{"formula": "orthorhombic Hf0.5Zr0.5O2 capacitor with TiN(111) electrodes and an excess of 5.6 oxygen atoms per nm²", "case": "Ti atom (bonded to 2 O at 1.92 to 2.60 Å and 3 N at 2.03 to 2.04 Å; in the electrode's outer plane that the polarization points away from) in a stack", "xc": "r2SCAN ΔSCF", "remark": "atoms' shifts narrowly missed their lab check; one small model of the interface; the oxide has a head-to-head domain wall", "core-level Ti 2p3/2 binding energy (from the Fermi level, calibrated to one measured line) [eV]": 454.83, "core-level Ti 2p binding-energy shift (relative to the mean line inside the electrode) [eV]": -0.32}
{"formula": "bare rutile-phase TiO2 (110) substrate", "case": "surface Ti atom (bonded to 5 O, and to N of the adsorbate; 1.1 Å below the adsorbate-free surface's top heavy atom) beside the adsorbed product of the step Hf(NMe2)4 → Hf(NMe2)3* + NMe2*, surface concentration Γ = 0.87 nm⁻²", "xc": "PBEsol ΔSCF on r2SCAN+rVV10 geometries", "remark": "its lab check passed, but had no case like this; its calibration, in a metal, may not carry over; the product may have lower forms; less sure, as electrons probably drifted into a level that the hole pulls down; less sure for a transition metal in a compound", "core-level Ti 2p3/2 binding energy (from the vacuum level of the adsorbate-free surface, calibrated to one measured line) [eV]": 463.36}
{"formula": "bare C54-TiSi2(001)", "case": "surface Ti atom (bonded to 8 Si, and to N of the adsorbate; 0.1 Å above the adsorbate-free surface's top heavy atom) beside intact adsorbed NMe3, coverage 0.64 per nm²", "xc": "RPBE ΔSCF on r2SCAN+rVV10 geometries", "remark": "its lab check passed, but had no case like this; the thin slab distorts; the surface is metastable, as it has a lower form; its calibration, in a metal, may not carry over", "core-level Ti 2p3/2 binding energy (from the Fermi level, calibrated to one measured line) [eV]": 454.07}
{"formula": "TiN(111), with a full layer of O in the places of the next N, and H on one O in three", "case": "surface Ti atom (bonded to 3 O, and to 2 F of the adsorbate; 1.0 Å above the adsorbate-free surface's top heavy atom) beside reacted F2 (split into 2 × F (on Ti)), coverage 1.08 per nm²", "xc": "PBEsol ΔSCF on r2SCAN+rVV10 geometries", "remark": "its lab check passed, but had no case like this; an idealized termination; its calibration, in a metal, may not carry over; other products may be lower", "core-level Ti 2p3/2 binding energy (from the Fermi level, calibrated to one measured line) [eV]": 456.32}
{"formula": "metal-insulator-metal stack (amorphous ZrO2, TiN(001) electrodes, O excess of 5.2 atoms/nm²)", "case": "Ti atom (bonded to 2 O at 1.86 to 2.00 Å and 5 N at 2.10 to 2.42 Å; bonded to the added O; in the electrode's outer plane) at interstitial O (1.9 Å into the amorphous ZrO2 from the electrode's outer plane) in a stack", "xc": "PBEsol ΔSCF on r2SCAN geometries", "remark": "atoms' shifts narrowly missed their lab check; one small model of the interface; includes a wider rearrangement of the stack", "core-level Ti 2p3/2 binding energy (from the Fermi level, calibrated to one measured line) [eV]": 456.46, "core-level Ti 2p binding-energy shift (relative to the mean line inside the electrode without the defect) [eV]": 0.93, "initial-state part of the Ti 2p shift (relative to the mean line inside the electrode without the defect) [eV]": 0.72, "final-state (screening) part of the Ti 2p shift (relative to the mean line inside the electrode without the defect) [eV]": 0.21}
{"formula": "metal-insulator-metal stack (amorphous HfO2, TiN(001) electrodes, O excess of 5.2 atoms/nm²)", "case": "Ti atom (bonded to 5 N at 1.97 to 2.14 Å; 2.3 Å from the defect's centre; in the electrode's outer plane) at an O vacancy (2.1 Å into the amorphous HfO2 from the electrode's outer plane) in a stack", "xc": "PBEsol ΔSCF on r2SCAN geometries", "remark": "atoms' shifts narrowly missed their lab check; one small model of the interface; the stack has a lower, rebuilt form; includes a wider rearrangement of the stack; atoms move off their sites", "core-level Ti 2p3/2 binding energy (from the Fermi level, calibrated to one measured line) [eV]": 455.80, "core-level Ti 2p binding-energy shift (relative to the mean line inside the electrode without the defect) [eV]": 0.29, "initial-state part of the Ti 2p shift (relative to the mean line inside the electrode without the defect) [eV]": 0.33, "final-state (screening) part of the Ti 2p shift (relative to the mean line inside the electrode without the defect) [eV]": -0.04}
{"formula": "Al2O3(0001) (α phase, clean surface)", "case": "Ti atom (bonded to 4 Cl, and to 3 O of the surface) of intact adsorbed TiCl4, surface concentration Γ = 0.73 nm⁻²", "xc": "HSE06 ΔSCF on r2SCAN+rVV10 geometries", "remark": "its lab check passed, but had no case like this; partly dissociated, with a bond stretched by over 18%; its calibration, in a metal, may not carry over; less sure, as electrons probably drifted into a level that the hole pulls down; less sure for a transition metal in a compound", "core-level Ti 2p3/2 binding energy (from the vacuum level of the adsorbate-free surface, calibrated to one measured line) [eV]": 463.72}
{"formula": "gaseous (cyclopentadienyl)tris(dimethylamido)titanium (TiCp(NMe2)3)", "case": "Ti atom (bonded to 3 N and 5 C), isolated gas-phase molecule", "xc": "HSE06 ΔSCF on r2SCAN+rVV10 geometries", "remark": "its calibration, in a metal, may not carry over; less sure for a transition metal in a compound", "core-level Ti 2p3/2 binding energy (from the vacuum level, calibrated to one measured line) [eV]": 460.65}
{"formula": "bare NiAl(110)", "case": "Ti atom (in I3Ti; bonded to 3 I, and to Ni of the surface) of reacted TiI4 (split into I3Ti (on Ni) and I (on Al and Ni)), coverage 1.08 per nm²", "xc": "r2SCAN ΔSCF on r2SCAN+rVV10 geometries", "remark": "its lab check passed, but had no case like this; its calibration, in a metal, may not carry over; other products may be lower; less sure for a transition metal in a compound", "core-level Ti 2p3/2 binding energy (from the Fermi level, calibrated to one measured line) [eV]": 454.94}
{"formula": "metal-insulator-metal stack (amorphous Al2O3, TiN(001) electrodes, O excess of 5.2 atoms/nm²)", "case": "Ti atom (bonded to 6 N at 2.11 to 2.17 Å; 4.3 Å into the electrode from the electrode's outer plane) in a stack", "xc": "PBEsol ΔSCF on r2SCAN geometries", "remark": "atoms' shifts narrowly missed their lab check; one small model of the interface; the stack has a lower, rebuilt form", "core-level Ti 2p3/2 binding energy (from the Fermi level, calibrated to one measured line) [eV]": 455.49, "core-level Ti 2p binding-energy shift (relative to the mean line inside the electrode) [eV]": 0.01, "initial-state part of the Ti 2p shift (relative to the mean line inside the electrode) [eV]": 0.01, "final-state (screening) part of the Ti 2p shift (relative to the mean line inside the electrode) [eV]": 0.00}
{"formula": "amorphous HfO2/amorphous SiO2 stack sandwiched between TiN(001) electrodes with 1.7 additional oxygen atoms/nm²", "case": "Ti atom (bonded to 1 C at 1.87 Å and 5 N at 2.11 to 2.35 Å; bonded to the added C; in the electrode's outer plane against the amorphous HfO2) at C on O's site (2.1 Å into the amorphous HfO2 from the electrode's outer plane) in a stack", "xc": "LAK ΔSCF on r2SCAN geometries", "remark": "atoms' shifts narrowly missed their lab check; one small model of the interface; includes a wider rearrangement of the stack", "core-level Ti 2p3/2 binding energy (from the Fermi level, calibrated to one measured line) [eV]": 455.13, "core-level Ti 2p binding-energy shift (relative to the mean line inside the electrode without the defect) [eV]": 0.13}
{"formula": "metal-insulator-metal stack (amorphous Ta2O5, TiN(001) electrodes, O excess of 5.2 atoms/nm²)", "case": "mean line of the regular Ti atoms inside the electrode in a stack", "xc": "LAK ΔSCF on r2SCAN geometries", "remark": "one small model of the interface", "core-level Ti 2p3/2 binding energy (from the Fermi level, calibrated to one measured line) [eV]": 454.92}